DFT results

MnPd₅ in Amm2, #38 by DFT-HSE06 -> computed band gap 0.0 eV
InB₆N₄As₃ in Imm2, #44, -2.4% biaxial strain in the (010) plane by GFN1-xTB (tight binding) -> density of states within about 0.4 eV of the Fermi level 0.068 states/eV per atom
Cs2InSb in P21/m, +0.5% uniaxial strain along [010] by DFT-PBEsol -> volume 47 Å³/atom
Pd₂AgCu₃ in I4/mmm, #139, I4/mmm order with 67% unlike pairs by r2SCAN+SOC (remark: doubtful: it includes the strain energy of another functional's geometry) -> energy relative to the P4/mmm order -7.664 meV/atom